DD-r²SCAN run on diamond cubic Si [Fd-3m], Sb on Si's site next to Te on Si's site, net spin 0 μB at charge +1 and 1 μB at charge 0 (remark: it has rearranged away from the named sites; depends on the cell's size; from an extrapolated curve; such barriers missed their lab check, and real ones can be far lower) finished: Eb,n (classical, CC diagram, q = +1 before capture) = 0.12 eV
DD-r²SCAN run on beta-Ga2O3 [C2/m, no. 12], carbon dopant on an oxygen site adjacent to an oxygen vacancy, at O sites with 4 Ga neighbors (average 2.01 Å) and 3 Ga neighbors (average 1.87 Å), spin moment 1 μB in the -1 charge state and 0 μB in the -2 charge state, with the -1 charge state in a metastable structure (remark: one charge is never the lowest (negative U); such barriers missed their lab check, and real ones can be far lower) finished: Eb,n (classical, CC diagram, q = -1 before capture) = 0.01 eV, Marcus barrier height for electron trapping at the defect with charge -1 = 0.03 eV